Computed values

Within CHGNet 0.3.0+D3(BJ) (machine-learned potential), monoclinic Ta₂O₅ [P2₁/m, monoclinic] (keeping the V₂O₅ lattice) (remark: doubtful: it relaxed to a cell whose proportions differ from the given one's by over 8%) is found to have a lowest optical phonon frequency at Γ (imaginary shown as negative) of 54.59 1/cm.
Within LDA, trigonal ReTiS₃Te [P3m1, trigonal] (remark: doubtful: it includes the strain energy of another functional's geometry) is found to have an E_f of -0.70 eV per atom.
Within SCAN, hexagonal WAs [P6₃mc, hexagonal] is found to have an electronic density of states near the Fermi level (within about 0.2 eV) of 0.930 states/eV per atom.
CsBaFeO3 [Cmce] was studied in PBE+U, where its volume equals 20.0 Å3/atom.